hybrid DFT (HSE06) predicts that a (1 0 0)-oriented LaCo₂Ga₅ surface (space group Immm, no. 71) (d_slab = 4.0 Å) has a calculated VBM–CBM gap of 0.00 eV.
DFT-LDA gives MnIr₂Ni₆ (space group P-1, no. 2) (remark: not the ground state) a calculated VBM–CBM gap of 0.00 eV.
hybrid DFT (HSE06) predicts that the (100) surface of TiTa2NbC4 (space group I-4m2) (6.6 Å film) has a calculated VBM–CBM gap of 0.00 eV.
DFT (r2SCAN) gives TmSeO₃Cl (space group Pnma, no. 62) a calculated VBM–CBM gap of 1.48 eV.